Formula, Space group, System, Functional, Remark, Only stable charge state q [e]
galena (PbS), Fm-3m, Mn on Pb's site, r2SCAN+rVV10 with HSE06 band edges, this method missed its lab check, 0.00
rock-salt PbSe, Fm-3m, interstitial Ar, r2SCAN+rVV10 with HSE06 band edges, a lower state may be missing; this method missed its lab check, 0.00
cubic SrTiO3, Pm-3m, barium substituting for strontium, r2SCAN with HSE06 band edges, a further charge may be stable, 0.00
Ge4SeS3, P-1, "Sn on Ge's site, an ordered alloy, on the 2i site with 3 S neighbours at a mean 2.44 Å", DD-RSH-CAM, -, 0.00
ordered AlSb0.5As0.5, P-4m2, "bismuth substituting for arsenic, ordered alloy", r2SCAN+rVV10 with HSE06 band edges, -, 0.00
Bi1 Sb1 Te3, P2/m, "arsenic substituting for antimony, ordered alloy", hybrid DFT (HSE06), this method missed its lab check, 0.00
Ga1 Sb1, -, scandium substituting for gallium, DD-RSH-CAM, -, 0.00